Calculated properties

- Nb2S5 in I4/mmm: vdW-DF-cx formation energy per atom -0.58 eV/atom
- MoNbHf2N4 in P3m1: PET-OMat-S (machine-learned potential) formation energy per atom -1.03 eV/atom
- AgCu2Sn in Pmm2: DFT (LDA) (remark: doubtful: it includes the strain energy of another functional's geometry) formation energy per atom 0.06 eV/atom
- SrHfCu2Sb4 in P4mm: rSCAN (remark: doubtful: it includes the strain energy of another functional's geometry) formation energy per atom -0.40 eV/atom